First-principles data

double perovskite Ba2NiMoO6, (110) face, outermost layer 2 O, subsurface Ba2NiMoO2, from the bulk band edges by r²SCAN+U => electron affinity 3.5 eV
Bi2O2(SeO4) (Ccce), (111) surface, ending in O over 2 Bi, from the bulk band edges by HSE06 => electron affinity 3.4 eV